Simulation summary

- NiRh6Pt [P4/mmm]: DFT-r2SCAN bare intraband plasma frequency ħω_p 6.87 eV, lowest bare plasma energy over all polarisations 6.41 eV, lowest volume plasmon energy Ep 8.76 eV, plasmonic quality factor −ε1/ε2 at 633 nm 1.0, solar absorptance αs (opaque) 19 %, VLT (10 nm film) 12 %
- YPd [Pm-3m]: DFT-r2SCAN bare intraband plasma frequency ħω_p 6.53 eV, lowest volume plasmon energy Ep 11.13 eV, plasmonic quality factor −ε1/ε2 at 633 nm 0.73, solar absorptance αs (opaque) 39 %, VLT (10 nm film) 49 %, average interband ε₂ between 800 and 2500 nm 5.6
- tetragonal Zr8Pd3Cu [P4/mmm, #123]: DFT-r2SCAN bare intraband plasma frequency ħω_p 3.80 eV, lowest bare plasma energy over all polarisations 2.96 eV, lowest volume plasmon energy Ep 12.86 eV, plasmonic quality factor −ε1/ε2 at 633 nm 0.18, solar absorptance αs (opaque) 38 %, VLT (10 nm film) 18 %
- La2Cu5Au5 [Pmmm]: DFT-r2SCAN bare intraband plasma frequency ħω_p 4.98 eV, lowest bare plasma energy over all polarisations 3.85 eV, plasmonic quality factor −ε1/ε2 at 633 nm 0.45, solar absorptance αs (opaque) 35 %, VLT (10 nm film) 40 %, hyperbolic bandwidth 0.00 eV